Computed values

According to ωB97M-V/SMD//B3LYP-D4, water-induced Si–Si bond scission in the Si(OH)$_3$-SiH$_3$ cluster model of silicon in aqueous solution (neat H₂O, associative path, 6 added explicit H₂O) (remark: this method missed its lab check) has an E$_{elec}$(RC) rel. to isolated reactants of -50.0 kJ mol⁻¹, a relative electronic energy of TS1 (Si–O formation and H transfer, separated reactants set to zero) of 17.6 kJ mol⁻¹, an electronic energy of the intermediate adduct with respect to the isolated reactants of 11.7 kJ mol⁻¹, an electronic energy of the second transition state relative to the separated reactants (Si-Si breaks and H transfer) of 37.9 kJ/mol and an E$_{elec}$(PC) rel. to isolated reactants of -159.4 kJ mol⁻¹. According to harmonic transition-state theory on RPBE//rev-vdW-DF2, the reaction SiFI* → SiF* + I* on Si-terminated tetragonal MoSi2(112) (remark: the surface itself rearranges) has a common logarithm of the rate constant of the back reaction in s⁻¹ per site, at 300 °C and unit coverages of 8.6. At the r2SCAN+rVV10 level, tetragonal (P42/nmc) ZrO2 with Al on 12.5% of the cation sites and W on 6.25% of the cation sites (stress-free, one quasi-random Zr26Al4W2O64 cell) (remark: the tetragonal cell is distorted, and is tetragonal only on average) shows an average Bader charge of Al of 2.59 e, an average Bader charge of Zr of 2.69 e, an average Bader charge of W of 3.13 e and an average Bader charge of O of -1.35 e. According to B2GP-PLYP-D3(BJ)//ωB97X-D3(BJ), gaseous CCl3Br (name: bromotrichloromethane) (remark: not checked against measurements) has an adiabatic ionization potential (cation consists of loosely bound fragments) of 9.99 eV, an AEA of 1.44 eV and a vertical detachment energy of the anion of 3.06 eV. At the optB88-vdW//r2SCAN+rVV10 level, the reaction Hf(OiPr)4 → Hf(OiPr)3* + OiPr* (Hf(OiPr)4 = tetraisopropoxohafnium) at a full inhibitor layer of acetylacetone (enol) (bound by Hacac → C5H7O2* + ½ H2; 2.7 per nm²) on W (110), bare (in-plane cell area 1.48 nm²) (remark: not checked against measurements; an unconfirmed saddle) shows a ΔE‡ relative to the separated reactants of 1.87 eV, an activation barrier from the adsorbed state of 3.02 eV and a shift of the transition-state energy by the inhibitor, inhibited less uninhibited surface, each at its best site of 4.93 eV. At the PBEsol level, the band of the O-H stretch of hydrogen-bonded OH bonded to two Al and Hf (2 modes per cell) at the reacting site before the step O-HfCl3* + H2O → O-HfCl2(OH)* + HCl (earlier: HfCl4 binds at O-H and loses Cl as HCl) on hydroxylated α-Al$_2$O$_3$(0001) surface with 15.3 bridging OH groups per nm² (1.4 nm² per periodic cell) shows an average bond length for the stretching mode of 1.003 angstrom. At the transition-state theory on HSE06-D3(BJ)//r2SCAN+rVV10 level, the reaction [C2H3O2]* + Mo(cht)(CO)3 → [C2H3O2]Mo(cht)(CO)2* + CO (Mo(cht)(CO)3 = tricarbonyl(cycloheptatriene)molybdenum) at a full inhibitor layer of acetic acid (bound by AcOH + OH* → C2H3O2* + H2O; 3.4 per nm²) on amorphous SiO2 with 4.1 OH per nm² (1.45 nm² cell, gas at 10 Pa) (remark: not checked against measurements; an unconfirmed saddle; one patch of a glass that a learned potential made; the slab has a lower form; with estimated vibrations) shows an activation energy of the reaction from the adsorbed state, from the local Arrhenius slope at 250 °C of 1.61 eV, a log10 of the forward rate constant from the adsorbed state (s⁻¹) at 250 °C of -2.3, a log10 k$_r$ (reverse reaction, k$_r$ in s⁻¹) at 250 °C of 7.2 and a decadic logarithm of the reaction probability per incident molecule at 250 °C of -13.9. At the RPBE//rev-vdW-DF2 level, the reaction 13/3 AlH3(N(CH3)3)(g) + TiBr4(g) → Al3Ti(s) + 4/3 AlBr3(g) + 13/3 N(CH3)3(g) + 13/2 H2(g) (remark: this method missed its lab check, putting depositions too far uphill) shows a ΔE$_{el}$ for the reaction of -1.58 eV, a Gibbs free energy of reaction at 200 °C and 1 bar partial pressure of each gas of -5.69 eV, a Gibbs free energy of reaction at 300 °C and 1 bar partial pressure of each gas of -6.49 eV and a Gibbs free energy of reaction at 400 °C and 1 bar partial pressure of each gas of -7.29 eV. According to transition-state theory on optB88-vdW//r2SCAN+rVV10 (no better than guessing on published processes), the initial uptake of bis(cyclopentadienyl)ruthenium after the inhibitor bis(dimethylamino)dimethylsilane (100 Pa; a layer with a one-molecule gap in each cell wherever it stays, which leaves SiOCH with none) on bare Cu(111) vs. methylated a-SiO$_2$ as a SiOCH model (2.8 nm⁻² Si-CH$_3$, 1.4 nm⁻² OH) (precursor partial pressure 10 Pa) (remark: r2SCAN+rVV10 missed its lab check on sticking probabilities; first steps on ideal surfaces, not a film's selectivity; one patch of a glass that a learned potential made; the slab may have a lower form; this approach missed its lab check on selectivity; uptake on Cu(111) may be too high; uptake on SiOCH may be too low) has a base-10 logarithm of the uptake rate on Cu(111) relative to SiOCH at 150 °C of 11.2, a base-10 logarithm of the uptake rate on Cu(111) relative to SiOCH at 250 °C of 8.3 and a base-10 logarithm of the uptake rate on Cu(111) relative to SiOCH at 350 °C of 6.5. At the LDA level, polar orthorhombic (Pca21) Hf0.75Zr0.25O2 with La on 6.25% of the cation sites and compensating vacancies on 1.56% of the O sites (stress-free, one quasi-random Hf23Zr7La2O63 cell, single domain, axis 1 the long one and 3 along the polarization as counted from fluorite) (remark: not checked against measurements) shows a piezoelectric strain constant d$_{33}$ of -3.2 pm/V, a piezoelectric strain constant d$_{31}$ of -1.1 pm/V, a piezoelectric strain constant d$_{32}$ of -2.4 pm/V, a piezoelectric strain constant d$_{15}$ of -2.0 pm/V, a piezoelectric strain constant d$_{24}$ of 7.8 pm/V and an effective piezoelectric coefficient d33,f of a clamped film along c of -4.39 pm/V. At the PBEsol on HSE06 geometries level, a N vacancy (V$_{\mathrm{N}}$) in wurtzite GaN (charge 0, spin 1/2, about Cs symmetry, nucleus: Ga with 4 N at 1.94 to 1.95 Å, 5.57 Å from the atom with the most spin, mean of 4 alike) shows a net spin within the atom's Voronoi cell of 0.007 electrons. According to LC-ωPBE-D3(BJ)/SMD//B3LYP-D4, the oxidation of the Ga–As bond in the GaAs cluster model GaCl$_2$(H$_2$O)-AsH$_2$ by Br$_2$ in aqueous solution (microsolvated by 3 additional H2O, c(etchant) = 1 mol/L, oxidation in multiple steps) (remark: this method missed its lab check; the change with temperature is unreliable; the metal has fewer neighbors than in many solids, so may react far more easily than its film; the metal may hold too few waters; ωB97M-V's barriers on metals are below measured ones) has a per-bond log10 TST rate (rate in s⁻¹) for 1 M etchant at T = 80 °C of -4.7. According to r2SCAN+rVV10, the etch step Cl2(g) → 2 Cl (each on 1 Ge) (Cl2 breaking its Cl-Cl bond) on bare Ge(100)-p(2×2) buckled-dimer surface (1.28 nm² slab cell) (remark: not checked against measurements) has a reaction energy from the separated reactants to the product of -4.35 eV. At the B2GP-PLYP-D3(BJ)//ωB97X-D3(BJ) level, gaseous CrBr4 (name: chromium tetrabromide) (remark: not checked against measurements) shows a vertical detachment energy of the anion of 4.46 eV. According to RPBE//rev-vdW-DF2, SiH$_2$Cl on Si-terminated RhSi(011) (MnP prototype, axes b < a < c) (remark: the same calculation in rev-vdW-DF2 missed its lab check; some starts fell apart, so it may be short-lived) has a reaction energy to form it from the gases SiH$_4$, HCl and H$_2$ of -1.35 eV. At the CCSD(T)//ωB97X-D3(BJ) level, gaseous FeOCl (name: chlorooxoiron) (remark: not checked against measurements) shows a vertical detachment energy of the anion of 2.55 eV. According to DD-r2SCAN, an Al substitutional on Si (Al$_{\mathrm{Si}}$) in beta-Si$_3$N$_4$ (space group No. 176) (charge-state-specific ground-state geometry) (remark: the supercell may bias an open shell's anisotropy; not checked against measurements) has a strain derivative of the formation energy in charge state 0 under tensile biaxial strain in the (001) plane of -176 meV/%, a dE_f/dε for uniaxial stress ∥ [100] (ε > 0 in tension, q = 0, min. over orientations) of -67 meV/% and a rate of change of the formation energy with uniaxial-stress tensile strain along [100], q = 0, highest value over orientations of -27 meV/%. According to r2SCAN+rVV10, Al,Sc-codoped t-ZrO$_2$ (P42/nmc) with 6.25% Al and 6.25% Sc on the cation sublattice and 3.12% of O sites vacant for charge compensation (fully relaxed, single Zr$_{28}$Al$_2$Sc$_2$O$_{62}$ SQS) (remark: the tetragonal cell is distorted, and is tetragonal only on average) has a mass per unit volume of 5.759 g/cm3 and an effective polar optical phonon frequency of 263 cm⁻¹. At the optB88-vdW//rev-vdW-DF2 level, Ta(CH$_3$)$_3$Cl$_2$* + H* → Ta(CH$_3$)$_2$Cl$_2$* + CH$_4$* on the N-terminated ε-TaN(10$\bar{1}$1) surface (remark: the same calculation in rev-vdW-DF2 missed its lab check; a lower path, on which other bonds change too, may exist; a much lower path may exist) shows an E$_a$ relative to separately adsorbed reactants of 1.80 eV. At the HSE06 level, O_i in a-In-Zn-O (In:Zn = 5:1) (site forming a peroxide in charge state 0, one O bonded to Zn (1.95 Å) and In (2.36 Å), the other to Zn (2.12 Å) and In (2.15 Å), Fermi level at the CBM, relative to ½O$_2$) (remark: a learned potential made the glass; not checked against measurements, and a related check on crystals missed; a single hole may be bound too weakly; one site in one model) shows an E$_{form}$, charge state -1 of 0.87 eV. According to ωB97M-V//ωB97X-D3(BJ), the gas-phase EI fragmentation TiOF$_2$ + e⁻ → [TiOF]⁺ + F + 2e⁻ (remark: not checked against measurements) has a thermodynamic threshold energy at 0 K of 14.15 eV. At the HSE06 on r2SCAN+rVV10 geometries level, layered hexagonal (held flat) AlN with Mg on 16.7% of the cation sites and Zr on 16.7% of the cation sites (stress-free, one quasi-random Al32Mg8Zr8N48 cell) (remark: this method missed its lab check) shows a computed E$_g$ (counting any defect levels) of 1.95 eV. At the r2SCAN-D4//ωB97X-D3(BJ) level, the gas-phase dissociative ionization e⁻ + ZrCp(NH2)2 → Zr(NH2)2 + Cp⁺ + 2 e⁻ (remark: not checked against measurements; a ground state's spin is unsure) shows a thermodynamic threshold energy at 0 K of 12.62 eV. According to r²SCAN, the Σ11 (554)/(-1-18)[1-10] asymmetric tilt grain boundary in bcc Mo has a distance from the centre of the largest interstitial void to the nearest atomic nucleus of 2.19 angstrom.